Calculated properties

* CdSSeZn (space group P3m1): PET-OMat-S (machine-learned potential) mean atomic volume 24.9 Å^3/atom